Formula	Space group	Case	Method	Remark	Result
L21 Co2ZrSn	-	neutral Co vacancy, Co-rich	r²SCAN	-	defect formation energy 0.68 eV
ordered Hf0.5Zr0.5O2	Cmmm	O vacancy, Wyckoff 4j, (x, y, z) = (0, 0.19, 0.5), defect E_f minimized over growth conditions	r2SCAN with HSE06 band edges	further charges may be stable	formation energy with Fermi level at valence band top (charge +2) -5.71 eV; formation energy with Fermi level at valence band top (charge +1) -2.25 eV; formation energy with Fermi level at valence band top (charge 0) 1.84 eV
L21 ScNi2Ga	-	(1 1 1)-oriented surface, Ni termination above Ga and, on the other side, Sc termination above Ni	r²SCAN	-	mean surface energy 1.73 J/m²; mean tensile surface stress averaged over directions 3.7 N/m
Th2Ga	I4/mcm	(211) surface, ending in Ga over Th	r²SCAN	-	tensile surface stress averaged over directions 1.3 N/m
Ni3Cu	C2/m	(2 0 -1)-oriented surface, a half-occupied layer of Cu termination above Ni	r²SCAN	-	outer atoms move out from slab middle (Cu) -0.07 Å
NH4V(NH3)O(PO4)	P21	(100) surface, ending in H over H and H, from the bulk band edges	HSE06	-	ionization energy 5.59 eV
YSnF7	P21/c	antisite Sn on the Y sublattice	r2SCAN with HSE06 band edges	-	unpaired electrons (charge +1) 0.00; unpaired electrons (charge 0) 1; unpaired electrons (charge -1) 0.00
Mg5CdO6	C2/m	In-for-Cd substitution, under the most favorable growth conditions for the defect	r2SCAN with HSE06 band edges	further charges may be stable	formation energy with Fermi level in mid gap -0.22 eV
CuAu-ordered GaAs0.5P0.5	P-4m2	(1 1 2)-oriented surface, Ga2AsP termination above Ga2AsP, from the bulk band edges	HSE06	-	electron affinity 3.59 eV
rhombohedral BTO	R3m	Ti self-interstitial	r2SCAN with HSE06 band edges	further charges may be stable	unpaired electrons (charge +4) 0.00; unpaired electrons (charge +3) 1; unpaired electrons (charge +2) 0.00
C6H6CuN5	Pmmn	(0 1 0)-oriented surface, 2 H (out of NH2) termination above C, H, C, N (out of NH2), CuC2N3, NH2, C, C, H, H, C, C and NH2	r2SCAN+rVV10	-	surface energy 0.18 J/m2
Hf2GaN	R-3m	(0001) surface, ending in Hf over N and, on the other side, ending in Ga over Hf	r²SCAN	-	mean surface energy 2.14 J/m²; mean tensile surface stress averaged over directions 1.8 N/m
AlB2-type yttrium diboride	-	(10-10)-oriented surface, a half-occupied layer of Y termination above B	r²SCAN	-	work function 2.45 eV
Zn2Sn2As3P	C2	-	r2SCAN+rVV10	-	energy of formation -0.25 eV/atom
Sc2CoIn	P4/mmm	(0 0 1)-oriented surface, In termination above Sc	r²SCAN	-	work function 3.97 eV
ε1-copper germanide	-	(0 1 0)-oriented surface, a half-occupied layer of Cu termination above CuGe	r²SCAN	-	outer atoms move out from slab middle (Cu) -0.28 Å